Simulation summary

MoW3S3Se5 (P3m1)
functional: PBEsol+DMFT
largest persistent d-electron local moment in the paramagnet: 0.042 μ_B
largest instantaneous d-shell magnetic moment: 1.749 μ_B

Be4NaAs3 (R-3m)
functional: r²SCAN+rVV10
remark: doubtful: it includes the strain energy of another functional's geometry
formation energy per atom: -0.30 eV/atom